DFT results

MgPd12Pt3 [P4/mmm, no. 123]
functional: r2SCAN
absolute value of the spin moment μ_S at the Pd site (SOC included): 0.15 μB
absolute value of the spin moment μ_S at the Pt site (SOC included): 0.15 μB
total m_s (with SOC): 2.10 μB per formula unit

Fr2HfTe3O12 [R-3m, no. 166]
functional: r2SCAN shifted to the HSE06 gap
direct optical absorption onset E_onset at 1 μm⁻¹: 3.89 eV
computed E_onset − E_g: 0.57 eV
direct optical absorption onset E_onset at 10 μm⁻¹: 4.58 eV
direct absorption coefficient at 589 nm: 0.00 per μm
ideal solar cell efficiency for a 0.5 μm thick absorber with direct absorption only: 0.1 %

Na4BaO3 [Cc]
functional: r2SCAN
valence-band hole effective mass at an angle of 14° to the reciprocal axis a*: 3.7 m_e
b-axis hole mass m_h,b: 5.9 m_e
hole mass 14° off the c-axis: 12 m_e

TlZnScF6 [Imma, no. 74]
functional: r2SCAN
computed minimum direct band gap: 4.48 eV
bandgap calculated with spin–orbit coupling (SOC): 4.18 eV

Ta2V3Ni [R-3m, no. 166]
functional: r2SCAN
cell volume per atom: 14.3 Å^3/atom

ScMgPdIn [F-43m, no. 216]
functional: r2SCAN
wavelength at the reflectance minimum: 490 nm
dip reflectivity R_dip: 26 %

NH4Fe3(SO4)2(OH)6 [C2, no. 5]
functional: r2SCAN+U+rVV10
formation enthalpy: -1.32 eV atom⁻¹

Sc2RuSi2 [P4/mbm, no. 127]
functional: r2SCAN
reflectivity at 450 nm: 50 %
reflectivity at 550 nm: 45 %
reflectivity at 633 nm: 48 %
reflectivity at 650 nm: 48 %

Ti3Ir2Ge3 [P-62m], 193Ir Mössbauer spectrum
functional: r2SCAN
δ(Ir) relative to metallic Ir: 0.53 mm/s

HfZrRu [I4mm]
functional: r2SCAN
Fermi-level DOS including spin-orbit effects: 0.93 per eV per atom
cohesive energy per atom with spin-orbit coupling (SOC): 6.38 eV atom⁻¹

Y3Au3Ga8 [C2/m, no. 12]
functional: r2SCAN
spectral extent of optical hyperbolicity: 0.00 eV
average imaginary part of the interband relative permittivity (800–2500 nm): 47

BaNi2SnSb [P4/nmm]
functional: r2SCAN
spectral extent of optical hyperbolicity: 0.00 eV
average imaginary part of the interband relative permittivity (800–2500 nm): 24

Ba2Bi2Se5 [P-3m1, no. 164]
functional: r2SCAN+rVV10 shifted to the HSE06 gap
RI at 589 nm (polarization ⊥ c): 4.08
n_c(589 nm): 3.41

BaSrAm2O6 [P21/m]
functional: HSE06
computed energy gap: 2.40 eV

Bi2GeO5 [Pnma, no. 62]
functional: r2SCAN
NN Ge–O separation: 1.74 Å
NN Bi–O separation: 2.12 Å

C21H16FN [P-1]
functional: r2SCAN+rVV10
mean Bader atomic volume of carbon: 10.8 Å3
mean Bader atomic volume of hydrogen: 6.6 Å3
mean Bader atomic volume of nitrogen: 10.6 Å3
mean Bader atomic volume of fluorine: 15.4 Å3